crystal; theory; remark; thermochemical threshold energy at 0 K [eV]
gas-phase dissociative ionization e⁻ + Sb(SMe)3 → Sb(SMe)2 + SMe⁺ (rearranged) + 2 e⁻; ωB97M-V//ωB97X-D3(BJ); not checked against measurements; 10.27